Simulation summary

At the r²SCAN level, the (201) surface of SnWO4 (P213) (ending in O over O, Sn (out of SnO), O (out of SnO) and SnW, from the bulk band edges) shows an ionisation energy of 6.83 eV.
At the r2SCAN+rVV10 level, the (010) surface of KHC2O4 (P21/c) (ending in KO over O, from the bulk band edges) shows an ionisation energy of 5.98 eV.
At the r²SCAN level, InNbO₄ (010) (C2/m) (terminated by InNbO₄ over InNbO₄, from the bulk band edges) shows an ionisation energy of 7.04 eV.
According to HSE06, Ba₂GeSe₂S₂ (010) (P2₁/m) (terminated by Se over Ba₂GeS₂, from the bulk band edges) has an ionisation energy of 5.83 eV.
According to r²SCAN, the (103) surface of Ag3Ga2AlSe6 (I-4) (ending in 3 Ag over 3 Se, 3 Ag, 3 Se and GaAl2, from the bulk band edges) has an ionisation energy of 5.60 eV.
According to r²SCAN, Nb₂VO₆ (001) (P4₂/mnm) (terminated by a half layer of VO₂ over NbO₂, from the bulk band edges) has an ionisation energy of 3.44 eV.
At the r²SCAN level, Na₃GaF₆ (001) (P2₁/c) (terminated by Na over F, from the bulk band edges) shows an ionisation energy of 7.99 eV.
According to HSE06, Ag₄Bi₂O₅ (001) (Pnna) (terminated by Bi₂O₂ over Ag (out of AgO), O (out of AgO) and 2 O, from the bulk band edges) has an ionisation energy of 5.09 eV.
According to HSE06, monoclinic ZrO₂ (001) (terminated by O over O and Zr, from the bulk band edges) has an ionisation energy of 8.22 eV.
At the HSE06 level, PtP₂O₇ (010) (P2₁/c) (terminated by a half layer of Pt over O, from the bulk band edges) shows an ionisation energy of 8.54 eV.
At the r²SCAN level, Ca₂ZnN₂ (110) (I4/mmm) (terminated by Ca₂ZnN₂ over Ca₂ZnN₂, from the bulk band edges) shows an ionisation energy of 3.62 eV.
According to r²SCAN, AgScS₂ (101̄2) (P3̄m1) (terminated by S over AgSc, from the bulk band edges) has an ionisation energy of 5.73 eV.
At the r2SCAN+U level, Rb₈Fe₂O₇ (110) (P2₁/c) (terminated by Rb over Rb, from the bulk band edges) shows an ionisation energy of 2.16 eV.
At the HSE06 level, the (11-20) surface of K3MnCrO8 (R3m) (ending in 2 O over K3MnCrO4, from the bulk band edges) shows an ionisation energy of 7.50 eV.
According to r2SCAN+rVV10, the (10-12) surface of K6Na3AlSb4 (P63/mmc) (ending in half a plane of K over Sb, from the bulk band edges) has an ionisation energy of 2.91 eV.
According to r²SCAN, high-temperature LaBO₃ (001) (terminated by 2 O over La, from the bulk band edges) has an ionisation energy of 5.76 eV.